Computed values

Cs2NaVO4 (P2_1/m), at T = 300 K; r²SCAN; frequency below which heat is carried in 100 nm grains (50%) 35 cm-1; frequency below which heat is carried in 100 nm grains (90%) 150 cm-1
Li2BeSiTe4 (I-4), at T = 600 K; r²SCAN+rVV10; frequency below which heat is carried in 100 nm grains (50%) 41 cm-1; frequency below which heat is carried in 100 nm grains (90%) 91 cm-1
Ba2YOsO6 (Fm-3m), at T = 600 K; r²SCAN; frequency below which heat is carried in 100 nm grains (50%) 100 cm-1; frequency below which heat is carried in 100 nm grains (90%) 275 cm-1
Sm2Tc2O7 (Fd-3m), at T = 300 K; r²SCAN; frequency below which heat is carried in 100 nm grains (50%) 71 cm-1; frequency below which heat is carried in 100 nm grains (90%) 247 cm-1